Within r2SCAN+rVV10, polar orthorhombic (Pca21) ZrO2 with Sn on 3.12% of the cation sites (stress-free, one quasi-random Zr31SnO64 cell, uniform polarization reversal with oxygen crossing the cation planes, through Pbcm) (remark: not checked against measurements) is found to have a polarisation switching barrier of 129.4 meV per formula unit, an energy of the switched state relative to the initial state, with the dopant sites unchanged of 0.1 meV per formula unit and a spontaneous polarization Ps (half the switched charge along c) of 67.4 μC cm⁻².
a free-standing (101) film of 5 cation layers cut from tetragonal (P42/nmc) HfO2 (indexed on a 3.6 × 3.6 × 5.2 Å cell, with 4 × (O added as a peroxide) on each face per 45 Å² cell) was studied in r2SCAN+rVV10 (remark: not checked against measurements; the film left that phase as it relaxed, and what it became depends on the search), where its CN_eff (cation layer 1 from the higher-E_vac side) equals 7.4, its CN_eff (cation layer 2 from the higher-E_vac side) equals 6.1, its CN_eff (cation layer 3 from the higher-E_vac side) equals 6.0, its CN_eff (cation layer 4 from the higher-E_vac side) equals 6.3 and its CN_eff (cation layer 5 from the higher-E_vac side) equals 7.1.
Within HSE06, an interstitial molybdenum atom (Mo_i) in diamond cubic Si (net spin 1 μB at charge +1 and 0 μB at charge 0) (remark: other motions may carry the capture; such barriers missed their lab check, and real ones can be far lower) is found to have a Marcus activation energy for electron capture by the defect in charge state +1 of 1.71 eV.
Within r2SCAN-D4//ωB97X-D3(BJ), the gas-phase dissociative ionization e⁻ + CF3OCHF2 → CF3O⁺ (much stretched) + CHF2 + 2 e⁻ (parent molecule: difluoromethyl trifluoromethyl ether) (remark: DFT may falsely share the charge between the ion's pieces) is found to have a thermodynamic energy threshold E_thr at 0 K of 16.91 eV.
YAuIn in P-62m (r2SCAN structure) was studied in r2SCAN+SOC + Boltzmann transport with a constant mean free path (remark: the same calculation in r2SCAN missed its lab check; so anisotropic that a polycrystal's value can lie far from the mean), where its effective carrier density derived from the magnitude of the averaged Hall coefficient at 295 K equals 0.315 ×10²² cm⁻³.
Within r2SCAN, Pt on Ti's site in amorphous TiN (mean over sites) (remark: not checked against measurements; a learned potential made the glass) is found to have a site-substitution energy against elemental bulk Pt and Ti of 3.23 eV.
Within DD-r2SCAN, a magnesium–vacancy defect pair (MgSi–VC) in 4H-SiC (on the hexagonal site of C and the quasi-cubic site of Si, net spin 1 μB at charge -1 and 0 μB at charge -2, in a metastable form at charge -1) (remark: such barriers missed their lab check, and real ones can be far lower) is found to have a classical electron capture barrier at charge -1 from the configuration coordinate diagram of 0.00 eV and a Marcus activation energy for electron capture by the defect in charge state -1 of 0.00 eV.
Within r2SCAN, an In atom (bonded to 5 O at 2.08 to 2.24 Å) in amorphous In-Zn mixed oxide with a molar In-to-Zn ratio of 1:2 (defect-free, quenched sample 2) (remark: such values missed their lab check, which had only other elements; a learned potential made the glass) is found to have a ¹¹⁵In C_Q of 188 MHz and a ηQ of 0.81.